Task: estimate the r2SCAN result for Hf2SnSiO8 [Cmmm].
Answer: energy relative to the Cmm2 ordering -13.11 meV/atom

Task: estimate the AM05 result for In5Sc3N8 [P-42m] (remark: doubtful: it includes the strain energy of another functional's geometry).
Answer: energy relative to the Cmm2 ordering 3.445 meV/atom